r²SCAN gives ordered Mg0.25Zn0.75O in P-43m, cubic a B0 of 143 GPa.

r²SCAN predicts that ThMgAsN in R-3m, rhombohedral has a B0 of 93 GPa.

r2SCAN+rVV10 gives InAlSb2 in I-42d a B0 of 52 GPa.

r²SCAN gives Zr3ZnO in Cmcm a B0 of 143 GPa.

r²SCAN gives Si6O5(PO4)5 in P1, triclinic a B0 of 83 GPa.

r2SCAN+U predicts that LiMn4(PO4)3 in Pnma, orthorhombic has a B0 of 89 GPa.

r²SCAN gives Ru2B in P-6m2 a B0 of 321 GPa.

r²SCAN predicts that Y2WIr3 in R-3m has a B0 of 201 GPa.

r²SCAN gives BaIr2O6 in R3, rhombohedral a B0 of 89 GPa.

r²SCAN predicts that Hf2TiNb4C5 in P3m1, trigonal has a B0 of 239 GPa.

r²SCAN gives NaYIr4Si4 in P4/mmm a B0 of 158 GPa.

r²SCAN predicts that Li12SiCl16 in I-43m, cubic has a B0 of 23 GPa.

r²SCAN predicts that Zr3Co4Si4 in I4/mmm, tetragonal has a B0 of 186 GPa.

r²SCAN gives MgPt2Ru2IrO12 in Cmmm, orthorhombic a B0 of 239 GPa.

r²SCAN gives Ce11BiO24 in P2/m, monoclinic a B0 of 188 GPa.

r²SCAN predicts that Hf5Ta2N10 in C2/m, monoclinic has a B0 of 142 GPa.